Calculated properties

NpNi2Ge2 (#123) (+0.5% [001] uniaxial strain) was studied in PBEsol+SOC, where its density of states within about 0.4 eV of the Fermi level equals 1.589 states/eV per atom, its largest spin moment on one atom equals 3.149 μB and its largest orbital moment on one atom, in size equals 3.219 μB.
Y2Mo2O7 (#227) (at 15 gigapascals) was studied in DFT (PBEsol), where its density of states within about 0.4 eV of the Fermi level equals 0.334 states/eV per atom, its spin polarisation near the Fermi level equals 64.00 % and its largest spin moment on one atom equals 1.650 μB.
Within DFT (PBEsol), SrCaAgMg (#2) is found to have a density of states within about 0.4 eV of the Fermi level of 0.744 states/eV per atom and an energy relative to the Pm order of -19.51 meV/atom.
Within HSE06+D3(BJ), ReMo3S2Se4Te2 (#156) is found to have a density of states within about 0.4 eV of the Fermi level of 0.174 states/eV per atom.